{"compound": "Ru-Ir compound RuIr8", "space_group": "#139", "method": "r2SCAN", "volume [Å³/atom]": 14}
{"compound": "barium tin arsenide (BaSnAs)", "space_group": "#11", "method": "PET-MAD-S 1.6 (machine-learned potential)", "lowest optical phonon at the zone centre (negative if imaginary) [cm⁻¹]": 31.79}
{"compound": "rubidium manganese bromide (Rb2MnBr4)", "space_group": "#139", "method": "LDA", "remark": "not the ground state", "net moment [μB/atom]": 0.7}
{"compound": "Ge2H6O2Se", "space_group": "#63", "method": "r2SCAN+D3(BJ)", "volume [Å³/atom]": 14}
{"compound": "Y-Fe-In compound YFeIn", "space_group": "#12", "method": "PET-OMat-S (machine-learned potential)", "volume [Å³/atom]": 21}
{"compound": "Hf2ZnO", "space_group": "Cmcm", "method": "r2SCAN", "volume [Å³/atom]": 15}
{"compound": "magnesium lutetium hafnium oxide (MgLu2HfO6)", "space_group": "#146", "method": "SevenNet-l3i5 (machine-learned potential)", "bulk modulus [GPa]": 144}
{"compound": "La2NiLiSi4", "space_group": "Amm2", "method": "MVS", "density of states within about 0.2 eV of the Fermi level [states/eV per atom]": 0.274}
{"compound": "C12H12Cl4N2Pt", "space_group": "#2", "method": "HSE06+D3(BJ)", "mean electron mass [m_e]": 0.95}
{"compound": "lead cadmium telluride (Pb4CdTe5)", "space_group": "#139", "method": "revTPSS", "energy of formation [eV/atom]": -0.4}
{"compound": "C4H6N4O3S2", "space_group": "#2", "method": "HSE06+D3(BJ)", "energy of formation [eV/atom]": -0.3}
{"compound": "Ag-Sn compound Ag8Sn", "space_group": "#139", "method": "PBEsol", "energy of formation [eV/atom]": 0.0}
{"compound": "Pt-Pd-Mn compound Pt2PdMn3", "space_group": "#156", "system": "ferromagnetic", "method": "rev-vdW-DF2", "remark": "doubtful: it includes the strain energy of another functional's geometry", "energy of formation [eV/atom]": 0.1}
{"compound": "Bi3S3Se2", "space_group": "#139", "method": "LDA", "remark": "doubtful: this method may have relaxed the cell to another structure than the given one", "energy of formation [eV/atom]": -0.3}
{"compound": "La-Ga compound LaGa2", "space_group": "#191", "system": "uniaxial strain ε = -2% along [1-100]", "method": "PBEsol", "remark": "without LO-TO splitting", "top optical phonon [cm-1]": 258}
{"compound": "uranium tin sulfide (USnS)", "space_group": "#129", "method": "PBEsol+SOC", "density of states within about 0.2 eV of the Fermi level [states/eV per atom]": 1.707, "largest spin moment on one atom [μB]": 1.634, "largest orbital moment on one atom, in size [μB]": 2.213}